RS-DDH predicts that Ag3AsS4 in Pmn2_1 has a calculated gap between filled and empty levels of 1.488 eV.